Compound  Space group  Method  Result
trigonal Pd₂Pt₃Ag  P-3m1  DFT-r2SCAN  site moments (Pd) 0.40 μB
tetragonal V₂AuGa  P4/mmm  DFT-r2SCAN  plasma frequency 4.10 eV; rms Fermi velocity 5.46 ×10⁵ m/s; resistivity times mean free path 17.1 ×10⁻¹⁶ Ω m²; lowest plasma frequency 3.07 eV; highest plasma frequency 4.52 eV; resistivity times mean free path along best axis 13.8 ×10⁻¹⁶ Ω m²
Co7Rh  P-6m2  DFT-r2SCAN  resistivity times mean free path along worst axis 9.90 ×10⁻¹⁶ Ω m²; spin polarisation of current 48 %
TaOSe  P21/c  r2SCAN+rVV10  energy of formation -1.85 eV/atom
orthorhombic PrRhSi₂  Cmcm  DFT-r2SCAN  bulk modulus 125 GPa
hexagonal Zr₄InAsN₂  P-6m2  DFT-r2SCAN  plasma frequency 3.07 eV; rms Fermi velocity 4.02 ×10⁵ m/s; resistivity times mean free path 23.1 ×10⁻¹⁶ Ω m²; lowest plasma frequency 2.59 eV; highest plasma frequency 3.28 eV; resistivity times mean free path along best axis 20.9 ×10⁻¹⁶ Ω m²
CaLaIrO6  P-31c  DFT-r2SCAN  log moment slope with log volume 0.02; hydrostatic bulk modulus 103 GPa
monoclinic Bi₃TiTaO₉  P2₁  DFT-r2SCAN  elastic constant (C46) 0.8 GPa